Sb2STe2 (P3m1), Se substituting for S (site 2 of 3), 1 in 9; PBE+D3(BJ); lattice parameter along the a axis 4.152 Å; unit-cell edge length c 28.85 Å; avg. dopant–NN distance (3 neighbors) 2.844 Å; ΔV_atom/V_atom 0.560 %
cubic LaAu(1 1 0) surface (Pm3̄m), 21.0 Å thick; RPBE; mean density of states in a window of roughly ±0.2 eV centred on EF 0.924 states/eV per atom
wurtzite zinc sulfide(101̄0) surface, 16.7 Å thick; PBEsol; CBM depth below vacuum 4.00 eV; vs lab value: ZnS (zincblende, F-43m): electron affinity = 3.9 eV
orthorhombic WCrO₆ (Imma); PET-OMat-S (machine-learned potential) (remark: doubtful: it relaxed to a cell whose proportions differ from the given one's by over 8%); Voigt–Reuss–Hill shear modulus 30.48 GPa; isotropic Young's modulus in the Voigt–Reuss–Hill (VRH) scheme 72.04 GPa; highest zone-center phonon frequency of the computed cell 1011 cm⁻¹; polycrystalline Poisson's ratio ν (Hill average) 0.182; polycrystalline longitudinal elastic wave velocity vl 4.261 km s⁻¹; transverse sound velocity vt of the polycrystalline aggregate 2.657 km s⁻¹
Nb2CN (Pmm2), neutral Nb vacancy (next to 4 C and 2 N), 32-atom cell, from the pure elements; PBE (remark: doubtful: it includes the strain energy of another functional's geometry); formation energy 4.07 eV
tetragonal FeCoNi(1 0 0) surface (I4mm), 6.1 Å thick; LDA; E_vac − EF 4.27 eV
tetragonal LiVF₄(1 1 0) surface (I4₁/a), 6.9 Å thick; PBEsol; magnetic moment per atom 0.33 μ_B/atom
tetragonal Sr₂TiSnO₆ (P4/mmm); MACE-MPA-0+D3(BJ) (machine-learned potential); formation energy -2.92 eV per atom
rhombohedral tungsten ditelluride (WTe₂) (R3m); GLLB-SC; harmonic average of the effective mass of holes over crystal directions 0.595 m₀
chalcopyrite copper gallium diselenide(1 1 0) surface (I4̄2d), 4.0 Å thick; HSE06; ionization energy 6.23 eV
ZrTiSn2 (Pmn21), In substituting for Sn (10-fold site), 1 in 16; r2SCAN; mean density of states in a window of roughly ±0.4 eV centred on EF 0.493 states/eV per atom
fluorite-type cobalt disilicide (Fm3̄m), neutral silicon-site vacancy (V_Si), 48 atoms/cell; LDA; average outward displacement of the defect's nearest neighbors -0.108 Å; maximum host-atom displacement Δr_max 0.108 Å
trigonal Co₂NiSi₆ (P3̄m1); r2SCAN; lattice parameter along the a axis 3.759 Å; unit-cell edge length c 9.261 Å
hexagonal TaW₂N₃ (P6̄m2); PET-OMAD-S (machine-learned potential); incompressibility 345 GPa
WMoSi4 (Cmme), (110) surface, 7.9 Å film; PBE; average nearest-neighbour interatomic distance 2.477 Å; vertical distance between the film's topmost and bottommost nuclei 7.408 Å; shortest interatomic distance 2.360 Å
rhombohedral La₂IrAgSb₂(112̄0) surface (R3m), 4.7 Å thick; PBEsol; calculated smallest direct gap 0.568 eV
tetragonal zirconium trialuminide(1 0 0) surface, 8.0 Å thick; r2SCAN; mean density of states in a window of roughly ±0.2 eV centred on EF 0.471 states/eV per atom
tetragonal Fe₂Co₂PtNi (P4/mmm); PBE; lattice parameter along the a axis 2.883 Å; unit-cell edge length c 8.801 Å; ρ 10.98 g/cm^3; average nearest-neighbour interatomic distance 2.457 Å; shortest interatomic distance 2.397 Å
monoclinic Al₃Ga₃As₂P₄ (Cm); PBEsol; ρ 3.697 g/cm^3; average nearest-neighbour interatomic distance 2.376 Å; lattice parameter along the a axis 17.01 Å; unit-cell edge length b 3.911 Å; unit-cell edge length c 7.822 Å; conventional unit-cell parameter β 103.3 degrees
trigonal MoSeTe (P3̄m1), 2D sheet, 3-layer; LDA (remark: doubtful); CBM depth below vacuum 4.51 eV
Al5P4As (R3m), C substituting for P (site 1 of 4), 1 in 12; LDA; calculated largest energy gap near the Fermi level 1.063 eV; calculated energy separation between the highest filled and lowest empty states 0.000 eV
monoclinic ordered Ge₀.₅Si₀.₅O₂(0 1 0) surface (P2₁/c), 4.3 Å thick; PBEsol; calculated band gap 3.22 eV
hexagonal Na₂Pt(101̄0) surface (P6₃/mmc), 8.5 Å thick; PBE; E_vac − EF 2.21 eV
cubic barium stannate (Pm3̄m), neutral oxygen-site vacancy (V_O), 40 atoms/cell; PBE; average outward displacement of the defect's nearest neighbors 0.002 Å; maximum host-atom displacement Δr_max 0.084 Å
hexagonal RhPd (P6̄m2); PBE; calculated band gap 0.00 eV
orthorhombic CoNiGeSi (Pmc2₁); SevenNet-l3i5 (machine-learned potential) (remark: doubtful: it relaxed to a cell whose proportions differ from the given one's by over 8%); incompressibility 152 GPa
chalcopyrite copper indium diselenide(1 1 0) surface, 4.1 Å thick; PBEsol; calculated band gap 1.32 eV; vs lab value: bulk CuInSe2 (chalcopyrite, I-42d): band gap = 1.02 eV
monoclinic AlBN₂ (Pm), neutral nitrogen interstitial (Nᵢ), 32 atoms/cell; mBJ; total spin moment per cell 1 Bohr magnetons; max. atomic spin moment ms 0.470 Bohr magnetons
monoclinic ordered MoSe₁.₂₅S₀.₇₅ (Cm), 2D sheet, 2-layer; LDA (remark: doubtful); CBM depth below vacuum 4.31 eV
rock-salt silver chloride (Fm3̄m); r2SCAN; lattice parameter along the a axis 5.541 Å; vs lab value: a = 5.549 Å (298 K)
4H-gallium selenide, 2D sheet, 2-layer; HSE06@PBE; CBM depth below vacuum 3.68 eV; vs lab value: GaSe (phase not stated): electron affinity = 3.35 eV
tetragonal ZrTiHf₂C₂N₂ (P4/mmm), neutral hafnium-site vacancy (V_Hf), 32 atoms/cell; r2SCAN; average outward displacement of the defect's nearest neighbors 0.064 Å; maximum host-atom displacement Δr_max 0.157 Å